According to r²SCAN+rVV10, triclinic B2 Co2 O3 Se3 in P1, triclinic (remark: the magnetic order is undecided) has a magnetic moment of 0.02 μB per atom. At the r²SCANh level, rhombohedral In2 Se3 in R3m, rhombohedral shows a magnetic moment of 0.00 μB per atom. At the r²SCAN+rVV10 level, YZr2Te3 in P-6m2 (remark: the magnetic order is undecided) shows a magnetic moment of 0.14 μB per atom. At the r2SCAN level, AlF in P-3 shows a magnetic moment of 0.00 μB per atom. According to r²SCAN+U, orthorhombic Cu1 Mg2 O3 in Immm, orthorhombic has a magnetic moment of 0.00 μB per atom. According to r²SCAN+rVV10, orthorhombic In1 Rh1 Sb2 in Cmce, orthorhombic has a magnetic moment of 0.00 μB per atom. At the optB86b-vdW level, trigonal Bi2 Sb2 Se4 Sn1 in P3̄m1, trigonal shows a magnetic moment of 0.00 μB per atom. At the HSE06+D3 level, rhombohedral Be1 Te5 Zn4 in R3m, rhombohedral shows a magnetic moment of 0.00 μB per atom. At the r²SCAN+rVV10 level, FeScGeSe5 in P-1 shows a magnetic moment of 0.00 μB per atom. At the r2SCAN level, orthorhombic Co1 Ni2 W1 in Pmmn, orthorhombic shows a magnetic moment of 0.00 μB per atom. At the r2SCAN level, orthorhombic Lu1 Mn1 Si1 in Pnma, orthorhombic shows a magnetic moment of 0.00 μB per atom. According to r2SCAN, orthorhombic Ge1 Sr1 W4 in Amm2, orthorhombic has a magnetic moment of 0.00 μB per atom. At the r²SCAN+rVV10 level, triclinic O6 Rh1 Sb1 Te1 in P1̄, triclinic shows a magnetic moment of 0.00 μB per atom. According to r2SCAN, hexagonal Ag2 Sc1 Sn1 in P6₃/mmc, hexagonal has a magnetic moment of 0.00 μB per atom. At the r2SCAN level, cubic Ag1 Cu4 Pd3 in Im3̄m, cubic shows a magnetic moment of 0.00 μB per atom. According to r2SCAN, orthorhombic Al2 F11 H1 K2 Mg2 O1 in P2₁2₁2₁, orthorhombic has a magnetic moment of 0.00 μB per atom.